When BTO (Amm2, no. 38) (-2.4% equibiaxial strain in (001)) is calculated with PBE0, the calculated direct band gap is 4.539 eV. Measurements on unstrained BaTiO3 (P4mm) find a smallest direct gap of 3.05 eV (298 K, optical absorption).